Computed values

Cs₄Tl₂Rh₂BrCl₁₁ (Pm, #6) (mid pair) was studied in r2SCAN+SOC (remark: doubtful: it includes the strain energy of another functional's geometry), where its energy of the pair relative to the two isolated defects equals -0.002 eV. Within GGA-PBEsol, Ta₂Nb₅MoAsP₇ (Cm, #8) (near configuration) is found to have an energy of the pair relative to the two isolated defects of 0.062 eV. the Ir-Zn-Sn compound Ir₄ZnSn₇ (Amm2, #38) (mid pair) was studied in HSE (remark: doubtful: it includes the strain energy of another functional's geometry), where its energy of the pair relative to the two isolated defects equals -0.021 eV. Ga3Al2B10P15 (P1) (close pair) was studied in HSE (remark: doubtful: the reference from which the result counts may be unsound), where its energy of the pair relative to the two isolated defects equals 0.163 eV. Ga₁₁GeSe₆S₆ (P31m, #157) (near configuration) was studied in r2SCAN+rVV10 (remark: doubtful: the reference from which the result counts may be unsound), where its energy of the pair relative to the two isolated defects equals -1.045 eV. Within rMS-RPBEl, Ta₃Re₃S₁₁Cl (P1, #1) (mid pair) (remark: doubtful: it includes the strain energy of another functional's geometry) is found to have an energy of the pair relative to the two isolated defects of 0.848 eV. Sn₃InGe₁₁C₃ (P1, #1) (long dopant–dopant distance) was studied in PET-OMAD-S (machine-learned potential) (remark: doubtful: the cells may differ in a second way, such as a distortion that only some of them made, so their differences needn't come from the stated change), where its energy of the pair relative to the two isolated defects equals -0.874 eV. Within r2SCAN+D3(BJ), Zr₂Sn₄S₅ClSe₆ (Pm, #6) (near configuration) is found to have an energy of the pair relative to the two isolated defects of 0.072 eV. Within HISS, In6ReSe7 (R3) (close pair) (remark: doubtful: it includes the strain energy of another functional's geometry) is found to have an energy of the pair relative to the two isolated defects of -2.371 eV. Within r2SCAN+D3(BJ), Rb₄Ag₂As₂SeS₇ (P1, #1) (mid pair) is found to have an energy of the pair relative to the two isolated defects of -0.020 eV. Within HSE, Na₂H₆N₄C₄O₅F (Cm, #8) (near configuration) (remark: doubtful: it includes the strain energy of another functional's geometry) is found to have an energy of the pair relative to the two isolated defects of -1.429 eV. Mg₂Ac₄Ni₂O₁₁N (Pm, #6) (long dopant–dopant distance) was studied in BEEF-vdW (remark: doubtful: it includes the strain energy of another functional's geometry), where its energy of the pair relative to the two isolated defects equals -0.128 eV. Within HSE, the Ag-Au-Al-Sn compound Ag₁₀Au₂AlSn₃ (Pmm2, #25) (long dopant–dopant distance) (remark: doubtful: it includes the strain energy of another functional's geometry) is found to have an energy of the pair relative to the two isolated defects of 0.162 eV. Within r²SCAN, Mg₂Pb₄Se₅I (P3m1, #156) (long dopant–dopant distance) (remark: doubtful: the cells may differ in a second way, such as a distortion that only some of them made, so their differences needn't come from the stated change) is found to have an energy of the pair relative to the two isolated defects of -0.224 eV. AlCo7Si8 (P1) (middle pair) was studied in GGA-PBEsol, where its energy of the pair relative to the two isolated defects equals 0.205 eV. Within r²SCAN, the chromium antimonide Cr₁₅Sb (Cm, #8) (mid pair) (remark: doubtful: the cell, or its vacuum, may be too small for this result) is found to have an energy of the pair relative to the two isolated defects of -0.237 eV. Hf6Zn5CoN2 (Cm) (close pair) was studied in r²SCAN, where its energy of the pair relative to the two isolated defects equals 0.163 eV. Ga₃B₁₅P₁₆O₂ (P3, #143) (long dopant–dopant distance) was studied in HSE (remark: doubtful: it includes the strain energy of another functional's geometry), where its energy of the pair relative to the two isolated defects equals -1.845 eV. In7PdSb8 (P-4m2) (far pair) was studied in GGA-PBEsol (remark: doubtful), where its energy of the pair relative to the two isolated defects equals 0.018 eV. Within r²SCAN, the V-In compound VIn₁₅ (Immm, #71) (near configuration) (remark: doubtful: the reference from which the result counts may be unsound) is found to have an energy of the pair relative to the two isolated defects of -0.284 eV. Within r2SCAN+rVV10, Pb₈Sn₄S₉BrSe₂ (Cm, #8) (long dopant–dopant distance) (remark: doubtful: it includes the strain energy of another functional's geometry) is found to have an energy of the pair relative to the two isolated defects of 0.419 eV. Hf₇TiZn₂Ge₂C₄ (Aem2, #39) (long dopant–dopant distance) was studied in r2SCAN+SOC (remark: doubtful: it includes the strain energy of another functional's geometry), where its energy of the pair relative to the two isolated defects equals 0.056 eV. Within r2SCAN+SOC, the Sc-Ru-Zn-Ga compound Sc₃Ru₃ZnGa₈ (R3m, #160) (mid pair) (remark: doubtful: it includes the strain energy of another functional's geometry) is found to have an energy of the pair relative to the two isolated defects of 0.249 eV. Within GGA-PBEsol, the Ti-Pb-Au compound Ti₁₁PbAu₄ (Cc, #9) (mid pair) (remark: doubtful) is found to have an energy of the pair relative to the two isolated defects of 0.025 eV. Within GGA-PBEsol, Sr4Zn3SF13 (P1) (far pair) (remark: doubtful: the reference from which the result counts may be unsound) is found to have an energy of the pair relative to the two isolated defects of -0.847 eV. Within HISS, the cadmium gallium phosphide Cd₄GaP₇ (P1, #1) (long dopant–dopant distance) (remark: doubtful: it includes the strain energy of another functional's geometry) is found to have an energy of the pair relative to the two isolated defects of -0.303 eV. Within optB88-vdW, the palladium platinum telluride PdPt₁₁Te₆ (P1, #1) (long dopant–dopant distance) (remark: doubtful: it includes the strain energy of another functional's geometry) is found to have an energy of the pair relative to the two isolated defects of -0.007 eV. In₄Al₄S₇I (Cm, #8) (long dopant–dopant distance) was studied in DFT-LDA (remark: doubtful: it includes the strain energy of another functional's geometry), where its energy of the pair relative to the two isolated defects equals 0.524 eV. Within MACE-MPA-0 (machine-learned potential), ScAg₃As₂O₇N (Cm, #8) (long dopant–dopant distance) is found to have an energy of the pair relative to the two isolated defects of -0.566 eV. the manganese aluminum cadmium silicide Mn₃Al₈CdSi (P1, #1) (near configuration) was studied in HSE (remark: doubtful: it includes the strain energy of another functional's geometry), where its energy of the pair relative to the two isolated defects equals -5.220 eV. Within DFT-LDA, As14Au2Te19 (P1) (middle pair) (remark: doubtful: it includes the strain energy of another functional's geometry) is found to have an energy of the pair relative to the two isolated defects of -0.367 eV. Within vdW-DF2, Cd5InHg2Zn4S12 (P3m1) (far pair) (remark: doubtful: it includes the strain energy of another functional's geometry) is found to have an energy of the pair relative to the two isolated defects of 0.018 eV.